Calculated properties

r²SCAN run on delafossite CuAlO2 (space group R-3m) (remark: no self-trapped carrier was found) finished: self-trapping energy of the hole polaron = 0.00 eV
r²SCAN run on tetragonal Cl4 Cu1 Ga1 (space group No. 112) finished: self-trapping energy of the hole polaron = 0.21 eV, energy of the self-trapped hole level above the valence band maximum = 0.54 eV
r2SCAN+rVV10 run on orthorhombic F5 Te1 Tl1 (space group No. 62) finished: self-trapping energy of the hole polaron = 0.99 eV, energy of the self-trapped hole level above the valence band maximum = 2.70 eV
r²SCAN run on cubic Al1 Cs1 O4 Si1 (space group No. 216) finished: self-trapping energy of the hole polaron = 0.50 eV, energy of the self-trapped hole level above the valence band maximum = 1.44 eV
r2SCAN+rVV10 run on Sr2AlAsO6 (space group Fm-3m) finished: self-trapping energy of the hole polaron = 0.24 eV, energy of the self-trapped hole level above the valence band maximum = 1.00 eV
r²SCAN run on calcite calcium carbonate (space group No. 167) finished: self-trapping energy of the hole polaron = 0.92 eV, energy of the self-trapped hole level above the valence band maximum = 2.10 eV
r²SCAN run on cubic ordered Cs0.75K0.25F (space group No. 221) finished: self-trapping energy of the hole polaron = 1.07 eV, energy of the self-trapped hole level above the valence band maximum = 4.39 eV
r²SCAN run on tetragonal lithium scandate (space group No. 141) finished: self-trapping energy of the hole polaron = 0.44 eV, energy of the self-trapped hole level above the valence band maximum = 1.49 eV
r²SCAN run on cubic rubidium fluorosilicate (space group No. 225) finished: self-trapping energy of the hole polaron = 1.69 eV, energy of the self-trapped hole level above the valence band maximum = 5.75 eV
r2SCAN+rVV10 run on tetragonal Ca4 Cd1 O5 (space group No. 87) finished: self-trapping energy of the hole polaron = 0.32 eV, energy of the self-trapped hole level above the valence band maximum = 0.95 eV
r²SCAN run on Rb2MgCl4 (space group I4/mmm) finished: self-trapping energy of the hole polaron = 0.99 eV, energy of the self-trapped hole level above the valence band maximum = 2.77 eV, hole polaron hopping barrier = 0.25 eV
r2SCAN+rVV10 run on trigonal H2 O6 P2 Ti1 (space group No. 147) finished: self-trapping energy of the hole polaron = 0.71 eV, energy of the self-trapped hole level above the valence band maximum = 1.98 eV
r2SCAN+rVV10 run on rhombohedral Ca1 I6 K4 (space group No. 167) finished: self-trapping energy of the hole polaron = 0.68 eV, energy of the self-trapped hole level above the valence band maximum = 1.86 eV
r²SCAN run on cubic Cs2 F6 Pd1 (space group No. 225) finished: self-trapping energy of the hole polaron = 0.88 eV, energy of the self-trapped hole level above the valence band maximum = 1.87 eV
r²SCAN run on tetragonal Cu1 F4 K2 Li1 (space group No. 123) finished: self-trapping energy of the hole polaron = 0.77 eV, energy of the self-trapped hole level above the valence band maximum = 3.23 eV
r2SCAN+rVV10 run on monoclinic Al1 F2 H1 (space group No. 15) finished: self-trapping energy of the hole polaron = 1.82 eV, energy of the self-trapped hole level above the valence band maximum = 4.51 eV